| Crystal | Symmetry | Theory | Result |
|---|---|---|---|
| La6Mg23C | Fm-3m | r²SCAN | real permittivity ε′ at 633 nm -16; imaginary part of the dielectric function at 633 nm 20 |
| Ti6MoCo5 | Immm | r²SCAN | average Bader volume per Ti atom 10.0 Å^3; average Bader volume per Mo atom 19.9 Å^3; average Bader volume per Co atom 16.9 Å^3 |